{"compound": "LaCoNiP2", "space_group": "#119", "method": "PET-OMat-S (machine-learned potential)", "remark": "without LO-TO splitting", "top zone-centre optical mode [cm-1]": 331}
{"compound": "Ag2NiGaF8", "space_group": "Cmmm", "method": "DFT (PBEsol)", "remark": "without LO-TO splitting", "top zone-centre optical mode [cm-1]": 542}
{"compound": "La2Au2Al", "space_group": "#127", "method": "DFT (PBEsol)", "remark": "without LO-TO splitting", "top zone-centre optical mode [cm-1]": 165}
{"compound": "Au4Ag3Al", "space_group": "#123", "method": "PET-OMat-S (machine-learned potential)", "remark": "without LO-TO splitting", "top zone-centre optical mode [cm-1]": 245}
{"compound": "MoRh5Ga4", "space_group": "#123", "method": "PET-OMAD-S (machine-learned potential)", "remark": "without LO-TO splitting", "top zone-centre optical mode [cm-1]": 236}
{"compound": "SrLa2Sn2", "space_group": "P4/mbm", "method": "AM05", "remark": "without LO-TO splitting", "top zone-centre optical mode [cm-1]": 150}
{"compound": "Y2Ta2C3", "space_group": "#12", "method": "DFT (PBEsol)", "remark": "without LO-TO splitting", "top zone-centre optical mode [cm-1]": 666}
{"compound": "SrAu2AgGe", "space_group": "Imm2", "method": "PET-OMAD-S (machine-learned potential)", "remark": "without LO-TO splitting", "top zone-centre optical mode [cm-1]": 205}
{"compound": "Fe3PtNi3", "space_group": "I4mm", "method": "PET-OMat-S (machine-learned potential)", "remark": "doubtful: it relaxed to a cell whose proportions differ from the given one's by over 8%; without LO-TO splitting", "top zone-centre optical mode [cm-1]": 284}
{"compound": "Co8Cu", "space_group": "#139", "method": "DFT (PBEsol)", "remark": "without LO-TO splitting", "top zone-centre optical mode [cm-1]": 278}
{"compound": "TaNb2Co9", "space_group": "#166", "method": "r2SCAN meta-GGA", "remark": "without LO-TO splitting", "top zone-centre optical mode [cm-1]": 297}
{"compound": "Y8FeGa2", "space_group": "C2/m", "method": "DFT (PBEsol)", "remark": "without LO-TO splitting", "top zone-centre optical mode [cm-1]": 197}
{"compound": "ordered GaTe0.5Se0.5", "space_group": "#12", "method": "rVV10", "remark": "without LO-TO splitting", "top zone-centre optical mode [cm-1]": 275}
{"compound": "ordered PbS0.25Se0.75", "space_group": "#12", "method": "PET-MAD-S 1.6 (machine-learned potential)", "remark": "without LO-TO splitting", "top zone-centre optical mode [cm-1]": 177}
{"compound": "Ta2Co3Cu3", "space_group": "#8", "method": "DFT (PBEsol)", "remark": "without LO-TO splitting", "top zone-centre optical mode [cm-1]": 258}
{"compound": "Sr3SiCl2", "space_group": "#71", "method": "PET-MAD-S 1.6 (machine-learned potential)", "remark": "without LO-TO splitting", "top zone-centre optical mode [cm-1]": 255}
{"compound": "strontium iron niobate", "space_group": "#14", "method": "DFT (PBEsol)", "remark": "not the ground state; without LO-TO splitting", "top zone-centre optical mode [cm-1]": 776}
{"compound": "Sc4TiIn5", "space_group": "#123", "method": "DFT (PBEsol)", "remark": "without LO-TO splitting", "top zone-centre optical mode [cm-1]": 221}
{"compound": "BaSn2Te3", "space_group": "#164", "method": "PET-OMat-S (machine-learned potential)", "remark": "without LO-TO splitting", "top zone-centre optical mode [cm-1]": 123}
{"compound": "VW2CN2", "space_group": "#187", "method": "DFT (PBEsol)", "remark": "without LO-TO splitting", "top zone-centre optical mode [cm-1]": 728}
{"compound": "Rb2SbF5", "space_group": "Cmcm", "method": "DFT (PBEsol)", "remark": "without LO-TO splitting", "top zone-centre optical mode [cm-1]": 524}
{"compound": "Ba8Pt3Pd2", "space_group": "#12", "method": "PET-OMAD-S (machine-learned potential)", "remark": "without LO-TO splitting", "top zone-centre optical mode [cm-1]": 142}
{"compound": "WRu2Ga", "space_group": "#123", "method": "PET-OMAD-S (machine-learned potential)", "remark": "without LO-TO splitting", "top zone-centre optical mode [cm-1]": 231}
{"compound": "CsCaI3", "space_group": "R-3c", "method": "DFT (PBEsol)", "remark": "without LO-TO splitting", "top zone-centre optical mode [cm-1]": 187}